Within RPBE//rev-vdW-DF2, a (112) slab of molybdenum disilicide (MoSi₂) in I4/mmm, No. 139 (outer planes as cut: Si/Si/Mo/Si at depths of 0.0/0.7/1.3/2.0 Å, axes: 3.2 × 3.2 × 7.9 Å) (remark: not checked against measurements) is found to have a surface energy (at mid-range chemical potentials) of 1.89 J/m2. Within transition-state theory on r2SCAN+rVV10, the reaction [C6H13S]* + Hf(NMe2)4 → NMe2* + [C6H13S]Hf(NMe2)3 (Hf(NMe2)4 = tetrakis(dimethylamido)hafnium) at a full inhibitor layer of hexanethiol (bound by HexSH + OH* → C6H13S* + H2O; 4.2 per nm²) on amorphous HfO₂ with 6.7 OH/nm² (at a gas pressure of 10 Pa, in a 1.19 nm² simulation cell) (remark: not checked against measurements; from a constrained structure, not a true saddle; one patch of a glass that a learned potential made; the constraint may raise the top; the products lie above the transition state; with estimated vibrations) is found to have a log10 of the first-order pre-exponential factor for reaction of the adsorbed species in s⁻¹ at 250 °C of 7.2 and a log10 of the surface reaction rate constant relative to the adsorbed state, k in s⁻¹, T = 250 °C of -12.3. Within transition-state theory on HSE06-D3(BJ)//r2SCAN+rVV10, the reaction MoCl5 → MoCl4* + Cl* at a full inhibitor layer of butylphosphonic acid (bound by BuPO3H2 + OH* → PC4H10O3* + H2O; 4.7 per nm²) on amorphous Ta2O5 with 4.7 OH per nm² (1.27 nm² cell, gas at 10 Pa) (remark: not checked against measurements; from a constrained structure, not a true saddle; one patch of a glass that a learned potential made; the slab has a lower form; with estimated vibrations) is found to have a log10 of the surface reaction rate constant relative to the adsorbed state, k in s⁻¹, T = 400 °C of -26.9. SiBrCl2 adsorbed on Si-terminated NbSi2(10-12) was studied in RPBE//rev-vdW-DF2 (remark: the same calculation in rev-vdW-DF2 missed its lab check), where its ΔE_form (ref. HCl(g), SiH₄(g), HBr(g), H₂(g)) equals -2.18 eV. Within PBE0-D3(BJ), the gas-phase reaction SiH2Cl2 + NH3 → SiH2Cl(NH2) + HCl is found to have a size of the imaginary frequency along the reaction coordinate at the transition state of 187 cm^-1, a d_TS(N-H), breaking bond of 1.180 angstrom, a d_TS(Si-Cl), breaking bond of 3.027 angstrom, an internuclear distance of the partially formed Cl-H bond in the activated complex of 1.661 angstrom and an internuclear distance of the partially formed Si-N bond in the activated complex of 1.813 angstrom. Within r2SCAN+rVV10, initially bare bixbyite In2O3(111), after adsorbing 3.4 HBr per nm² (1.78 nm² cell) is found to have a ⟨q_Bader⟩ before modification, surface In sites taking up 1 added Br of 1.89 e, a final-state mean Bader charge of surface indium bonded to 1 added Br of 1.90 e, a mean interatomic distance, prior to modification, along the In–O back bonds that stay intact, for surface In binding 1 added Br of 2.151 angstrom and a post-modification average In–O back-bond distance (unbroken bonds) at surface In sites with 1 added Br of 2.193 angstrom. Within TASK on r2SCAN geometries, bulk InAs (F-43m) in which 3.12% of the arsenic sites are occupied by carbon (impurity density 5.6×10²⁰ cm⁻³) (periodic dopant array, charge state q = 0, cell fixed to the undoped r2SCAN+rVV10 lattice, no SOC) (remark: not checked against measurements) is found to have a free holes per dopant of 1. Within HSE06 on r2SCAN geometries, an O atom (bonded to 1 In, 1 Ga and 1 Zn; 2.82 Å from the defect) at an O vacancy (charge 0; the missing O was bonded to 2 In and 2 Zn; nearest metals Zn at 1.7 Å, In at 1.7 Å, In at 2.3 Å, Zn at 3.0 Å and Ga at 3.5 Å) in amorphous 1:1:2 indium-gallium-zinc oxide (remark: such values missed their lab check; a learned potential made the glass; the structure isn't a minimum in HSE06) is found to have a ¹⁷O quadrupole coupling C_Q (eQV_zz/h) of 4.47 MHz. Within r2SCAN+rVV10, one Cs atom on defect-free freestanding single-layer 1T-PtSe₂ (at the relaxed adatom position) (remark: the spin state depends on the k-mesh) is found to have a Hirshfeld magnetic moment of Cs of 0.04 Bohr magnetons and a net spin magnetization of 1 Bohr magnetons. Within r2SCAN+rVV10, SiMe4 adsorbed on Si(111), with one CH3 on each top Si atom (coverage 0.87 per nm², intact) is found to have a shortest non-bonded adsorbate H to surface H distance of 2.32 angstrom. An interstitial N atom in corundum (alumina) (charge +3, atom: O with 1 N at 1.43 Å and 2 Al at 1.94 to 1.97 Å, 1.4 Å from the defect) was studied in HSE06 ΔSCF on r2SCAN geometries (remark: such values missed their lab check; metastable, as the same atoms form a lower defect), where its ΔBE(O 1s) vs. defect-free bulk equals 4.14 eV. Within rev-vdW-DF2 with spin-orbit coupling, a 3-layer stack of GaSe in AbbA BaaB AbbA stacking (stacking sequence read from the bottom up, capital letters denote anions) (remark: not checked against measurements) is found to have a wavefunction weight on layer 2 from the bottom at the conduction band edge E_c of 38 % and a wavefunction weight on layer 3 from the bottom at the conduction band edge E_c of 31 %. The reaction HfCp(NMe2)3 → Hf(C5H5)(NMe2)2* + NMe2* (HfCp(NMe2)3 = (cyclopentadienyl)tris(dimethylamido)hafnium) at a full inhibitor layer of methanethiol (bound by MeSH → CH3S* + ½ H2; 8.1 per nm²) on bare W(110) slab (slab cell with a surface area of 1.48 nm²) was studied in rev-vdW-DF2//r2SCAN+rVV10 (remark: not checked against measurements; a surface atom is drawn up, over an unknown barrier; from a constrained structure, not a true saddle), where its apparent barrier (transition state vs. separated reactants) equals 5.16 eV, its activation energy from the adsorbed state equals 5.78 eV and its transition-state destabilization by the inhibitor (positive if raised), inhibited minus uninhibited surface at their respective best sites equals 7.54 eV. the gas-phase reaction GaEt3 + H2O → GaEt2(OH) + C2H6 was studied in transition-state theory on r2SCAN-D4//PBE0-D3(BJ) (remark: not checked against measurements; the barrier from the reactants' complex may be much higher), where its log10 of the rate per molecule in s⁻¹ at a co-reactant partial pressure of 100 Pa and 200 °C equals -0.5, its log10 of the rate per molecule in s⁻¹ at a co-reactant partial pressure of 100 Pa and 300 °C equals 0.0 and its log10 of the rate per molecule in s⁻¹ at a co-reactant partial pressure of 100 Pa and 400 °C equals 0.4. An O atom (bonded to 2 In and 1 Ga; 3.83 Å from the defect) at interstitial H (charge +1; as a hydroxyl; nearest metals Ga at 2.6 Å, In at 2.6 Å, In at 2.6 Å, In at 3.0 Å and Zn at 3.2 Å) in amorphous 3:1:1 indium-gallium-zinc oxide was studied in LAK on r2SCAN geometries (remark: such values missed their lab check; a learned potential made the glass), where its ¹⁷O quadrupole coupling C_Q (eQV_zz/h) equals -2.94 MHz. Within r²SCAN, a Ga atom (bonded to 4 O; 3.72 Å from the defect) at interstitial H (charge -1; as H on metal; nearest metals Zn at 1.6 Å, Ga at 1.8 Å, Zn at 2.8 Å, Zn at 2.9 Å and Ga at 2.9 Å) in amorphous 1:3:2 indium-gallium-zinc oxide (remark: not checked against measurements; a learned potential made the glass; usually not the lowest form at this charge; without the cell's charged background, about 0.2 eV higher per unit of positive charge; with the core hole its sign may differ) is found to have an initial-state Ga 1s binding energy relative to the average for gallium in the defect-free film of 0.15 eV and a defect-induced initial-state shift in the Ga 1s binding energy of the same atom of 0.07 eV.